[AM05] Fr2CuCl5 (P4/mmm): formation energy = -1.1 eV atom⁻¹
[OFR2] Ba2SrNa (Cmmm) (remark: doubtful: it includes the strain energy of another functional's geometry): formation energy = 0.0 eV atom⁻¹
[DFT-LDA] In3AlS6 (Cm): formation energy = -0.9 eV atom⁻¹
[optB86b-vdW] ordered Pd4Sn0.5Ge0.5 (C2/m) (remark: doubtful: it includes the strain energy of another functional's geometry): formation energy = -0.3 eV atom⁻¹